{"formula": "isolated Co adatom on Ta(110) whose top layer contains Mo at a fraction of 1/4", "xc": "r²SCAN+rVV10", "remark": "functionals disagree on its spin; the added element's arrangement is assumed", "distance to the closest Ta atom at the transition state for the easiest surface hop [Å]": 2.41, "h_TS of the easiest hop (zero at the clean surface's outermost atom) [Å]": 1.87, "net Bader charge at the saddle point of the lowest-energy hopping path [e]": -0.41, "absolute Hirshfeld spin moment of the adatom at the saddle point of the easiest hop [μB]": 1.87}